First-principles data

| Compound | Space group | Case | Theory | Result |
|---|---|---|---|---|
| NaCrO2 | C2/m | +3% uniaxial strain along [001] | MACE-MPA-0 (machine-learned potential) | strain energy 5.092 meV/atom; uniaxial stress σ (positive in tension) 4.585 GPa |
| double perovskite Cs2NaInCl6 | - | -1.6% biaxial strain in the (001) plane | DFT-PBEsol | strain energy 2.746 meV/atom; direction-averaged in-plane stress σ_ip (positive for tension) -0.879 GPa |